Compound	System	Method	Remark	Result
non-crystalline In–Ga–Zn oxide with [In]:[Ga]:[Zn] = 1:3:6	hydroxyl's O at an O vacancy holding two H (charge +2)	LAK ΔSCF on r²SCAN geometries	a learned potential made the glass; without the cell's charged background, about 0.2 eV higher per unit of positive charge; some sites aren't minima in HSE06; some sites include a lasting rearrangement of the glass	mean O 1s binding energy of 4 sites minus that of all O atoms in the defect-free film 1.51 eV; O 1s core-level binding energy shift relative to the O average in the defect-free film (minimum over 4 sites) 1.14 eV; O 1s binding energy minus its mean over O atoms in the defect-free film, highest of 4 sites 2.03 eV
H-terminated Si(100)-(2×1) (one H per dimer atom)	O atom (bonded to 2 Si of the surface) of reacted MoO2Cl2 (split into Cl2HMoO (with H from the slab, on Si) and O (on Si)), areal coverage of 0.85 per square nanometer	PBEsol ΔSCF on r²SCAN+rVV10 geometries	not checked against measurements; other products may be lower	ΔEB(O 1s) relative to Mo-bonded O in MoO2Cl2 gas -2.67 eV
SiO2 on Si(001) (model 2)	O atom (bonded to 2 Si at 1.61 to 1.72 Å with an angle of 146°; 3.3 Å from the defect's centre; 0.8 Å into the Si from the interface) at interstitial H (charge -1; 3.1 Å into the Si from the interface) in a stack	HSE06 ΔSCF	atoms' shifts narrowly missed their lab check; one small model of the interface	ΔEB(O 1s) relative to the same atom in the defect-free system -1.14 eV
amorphous In2O3	O atom (neighbours In at 2.04 Å (which has 5 O), In at 2.24 Å (5 O), In at 2.26 Å (6 O), In at 2.29 Å (7 O); 2.7 Å from the defect) at an O vacancy (charge 0; the missing O was bonded to 4 In; nearest metals In at 1.6 Å, In at 1.8 Å, In at 2.4 Å, In at 2.5 Å and In at 3.7 Å)	r²SCAN ΔSCF	not checked against measurements; a learned potential made the glass	core-electron binding energy shift ΔCEBE of O 1s from the O mean in the defect-free film 0.36 eV
β-Si3N4(0001) slab terminated by 6.0 NH2 and 6.0 NH per square nanometer of surface	O atom (in a molecule with no bond to the surface; bonded to C; accepting an H bond from N) of intact adsorbed acetic acid, areal coverage of 0.67 per square nanometer	r²SCAN ΔSCF on r²SCAN+rVV10 geometries	not checked against measurements	ΔEB(O 1s) relative to C-bonded O in AcOH gas -2.35 eV; initial-state contribution to the oxygen 1s chemical shift from oxygen bonded to carbon in AcOH vapour -1.09 eV; electronic relaxation part of the oxygen 1s XPS shift, referenced to O attached to C in AcOH vapour -1.26 eV
amorphous InGaZnO4	O atom (neighbours Ga at 1.84 Å (which has 4 O), In at 2.12 Å (5 O), In at 2.16 Å (5 O); 3.27 Å from the defect) at an O vacancy holding one H (charge -1; as H on metal; the missing O was bonded to 3 In and 1 Ga; nearest metals Ga at 1.5 Å, Zn at 1.9 Å, Ga at 2.2 Å, Zn at 3.2 Å and Ga at 3.3 Å)	r²SCAN ΔSCF	not checked against measurements; a learned potential made the glass; metals trap two of the electrons, and in HSE06 such forms are almost never as stable as charge +1; without the cell's charged background, about 0.2 eV higher per unit of positive charge	core-electron binding energy shift ΔCEBE of O 1s from the O mean in the defect-free film -0.08 eV
a-HfO2/a-InGaZnO4 stack	O atom (bonded to 1 Ga at 1.97 Å and 2 In at 2.12 to 2.17 Å; 2.0 Å into the amorphous InGaZnO4 from the interface) in a stack	HSE06 ΔSCF	atoms' shifts narrowly missed their lab check; one small model of the interface	O 1s chemical shift from the average binding energy in the bulk-like region of the amorphous InGaZnO4 -0.08 eV
hydroxylated α-cristobalite SiO2(101) (single silanols, 4.9 OH/nm²)	O atom (in C2H7HfO2; bonded to C and Hf; accepting an H bond from O; one of 2 alike) of the adsorbed product of the step O-Hf(OMe)3* → O-HfH(OMe)2* + H2C=O (earlier: Hf(OMe)4 monomer binds at O-H and loses OMe as MeOH), areal coverage of 0.61 per square nanometer	PBEsol ΔSCF on r²SCAN+rVV10 geometries	not checked against measurements; the product may have lower forms	binding-energy shift ΔEb of the O 1s photoemission peak, with O attached to C and Hf in gaseous hafnium(IV) methoxide as the reference 0.26 eV
Mo(110)-(2×1)-O (θ = 1/2, 3-fold hollow sites)	O atom (bonded to C, and to 2 Mo of the surface) of intact adsorbed CO2, areal coverage of 0.89 per square nanometer	RPBE ΔSCF on r²SCAN+rVV10 geometries	not checked against measurements	BE(O 1s) + Φ(adsorbate-free surface) − BE(O 1s, O bonded to C in CO2 gas) -5.18 eV
TiN(001)/m-ZrO2(010)/TiN(001) stack with 5.5 extra O atoms per nm²	O atom (bonded to 1 Ti at 1.98 Å and 2 Zr at 2.08 to 2.17 Å; 0.9 Å from the defect's centre; 2.0 Å into the monoclinic ZrO2(010) from the electrode's outer plane) at an O vacancy (2.0 Å into the monoclinic ZrO2(010) from the electrode's outer plane) in a stack	r²SCAN ΔSCF	atoms' shifts narrowly missed their lab check; one small model of the interface; includes a wider rearrangement of the stack; atoms move off their sites; the defect has rebonded away from its first site	ΔEB(O 1s) relative to the same atom in the defect-free system 0.43 eV
a-ZrO2/a-Al2O3 stack	O atom (bonded to 2 Al at 1.77 to 1.83 Å and 1 Zr at 2.15 Å; 0.1 Å into the amorphous Al2O3 from the interface) in a stack	PBEsol ΔSCF on HSE06 geometries	atoms' shifts narrowly missed their lab check; one small model of the interface; includes this model's interface dipole	O 1s chemical shift from the average binding energy in the bulk-like region of the amorphous ZrO2 0.76 eV; initial-state contribution to the O 1s core-level shift relative to the mean line inside the amorphous ZrO2 -0.02 eV; O 1s final-state shift vs. the mean BE inside the a-ZrO2 layer 0.78 eV
non-crystalline In–Ga–Zn oxide with [In]:[Ga]:[Zn] = 3:1:1	O atom (neighbours Ga at 1.84 Å (which has 5 O), Zn at 1.97 Å (5 O), In at 2.17 Å (6 O), In at 2.20 Å (4 O); 3.68 Å from the defect) at an O vacancy holding one H (charge -1; as H on metal; the missing O was bonded to 3 In; nearest metals In at 1.8 Å, In at 1.9 Å, In at 2.1 Å, Ga at 3.5 Å and In at 3.7 Å)	HSE06 ΔSCF on r²SCAN geometries	not checked against measurements; a learned potential made the glass; it may ionize in a larger cell; metals trap two of the electrons, and in HSE06 such forms are almost never as stable as charge +1; without the cell's charged background, about 0.2 eV higher per unit of positive charge	core-electron binding energy shift ΔCEBE of O 1s from the O mean in the defect-free film -0.14 eV
amorphous In-Zn-O with In:Zn = 1:1	O atom (of a hydroxyl; neighbours Zn at 1.96 Å (which has 5 O), Zn at 2.05 Å (4 O), In at 2.25 Å (5 O); H at 0.976 Å; 0.98 Å from the defect) at interstitial H (charge +1; as a hydroxyl; nearest metals Zn at 2.3 Å, Zn at 2.5 Å, In at 2.7 Å, Zn at 2.7 Å and In at 2.9 Å)	r²SCAN ΔSCF	a learned potential made the glass; includes a lasting rearrangement of the glass; without the cell's charged background, about 0.2 eV higher per unit of positive charge	core-electron binding energy shift ΔCEBE of O 1s from the O mean in the defect-free film 2.05 eV
bare α-Al2O3(0001)	O atom (bonded to H and C; donating an H bond to O) of intact adsorbed CF3COOH, coverage 0.73 per nm²	PBEsol ΔSCF on r²SCAN+rVV10 geometries	not checked against measurements; at best metastable, as a reacted form is lower; a bond of the surface opens	change in oxygen 1s binding energy from that of oxygen bonded to hydrogen and carbon in CF3COOH vapor -3.98 eV
monoclinic HfO2(001) hydroxylated to 7.6 bridged OH groups/nm²	O atom (in C2H3O2; bonded to C; accepting 2 H bonds from O) of reacted acetic acid (split into C2H3O2 (on Hf) and H (on O)), areal coverage of 0.95 per square nanometer	r²SCAN ΔSCF on r²SCAN+rVV10 geometries	not checked against measurements; other products may be lower	ΔEB(O 1s) relative to C-bonded O in AcOH gas -1.48 eV; initial-state contribution to the oxygen 1s chemical shift from oxygen bonded to carbon in AcOH vapour 0.19 eV; electronic relaxation part of the oxygen 1s XPS shift, referenced to O attached to C in AcOH vapour -1.67 eV
non-crystalline In–Ga–Zn oxide with [In]:[Ga]:[Zn] = 2:1:2	hydroxyl's O at interstitial H (charge +1)	HSE06 ΔSCF on r²SCAN geometries	a learned potential made the glass; without the cell's charged background, about 0.2 eV higher per unit of positive charge; some sites aren't minima in HSE06; some sites include a lasting rearrangement of the glass	mean O 1s binding energy of 14 sites minus that of all O atoms in the defect-free film 1.46 eV; O 1s core-level binding energy shift relative to the O average in the defect-free film (minimum over 14 sites) 0.79 eV; O 1s binding energy minus its mean over O atoms in the defect-free film, highest of 14 sites 2.48 eV; O 1s core-level shift (CLS) from the mean O 1s binding energy of the defect-free film, averaged over the 3 sites with 2 In and 1 Zn nearest neighbours 1.10 eV; O 1s core-level shift (CLS) from the mean O 1s binding energy of the defect-free film, averaged over the 3 sites with 1 In and 1 Zn nearest neighbours 1.21 eV